Simulation summary

Within GLLB-SC, 3R-MoS2 is found to have a calculated smallest direct gap of 2.081 eV. Within HSE06@PBE, GeSiN2O (#8) ((001) biaxial strain, ε = +3%) is found to have a calculated smallest direct gap of 4.971 eV. Within HSE06@PBE, ordered Cd0.5Zn0.5S (#156) ([0001] axis strained uniaxially by -3.6%) is found to have a calculated smallest direct gap of 2.581 eV. Within optB88-vdW, elpasolite Cs2NaLaCl6 is found to have a calculated smallest direct gap of 5.117 eV. NbN (I41md) was studied in PBEsol, where its calculated smallest direct gap equals 0.638 eV. Within rev-vdW-DF2, Ca3SnI8 (#156) ((0001) biaxial strain, ε = +0.5%) is found to have a calculated smallest direct gap of 2.167 eV. BeIn2P2S (P-6m2) (on the lattice of BeLu2P2S) was studied in PBE (remark: doubtful: the gap is so narrow that the bands may be crossed or inverted), where its calculated smallest direct gap equals 0.183 eV. tetragonal WO3 (#129) ([001] axis strained uniaxially by +0.75%) was studied in HSE06@PBE, where its calculated smallest direct gap equals 2.212 eV. Experimentally, unstrained WO3 (P21/c) has a smallest direct gap of 3.5 eV (direct optical gap, photoelectrochemical). Within rev-vdW-DF2, ZrSi2O6 (#21) is found to have a calculated smallest direct gap of 5.090 eV. ordered Na0.5Rb0.5SnI3 (#123) was studied in r2SCAN, where its calculated smallest direct gap equals 0.567 eV. GaAl2P3 (#156) was studied in r2SCAN, where its calculated smallest direct gap equals 2.528 eV. ordered Si0.25Ge0.75 (#187) ([1-100] axis strained uniaxially by +1%) was studied in B3PW91, where its calculated smallest direct gap equals 1.239 eV.